Simulation summary

orthorhombic TbPtGa (#62)
functional: r²SCAN
remark: 4f moments left out
net magnetic moment μ: 0.00 Bohr magnetons per atom

monoclinic HfVO5 (#13)
functional: r2SCAN+U
compression modulus: 39 GPa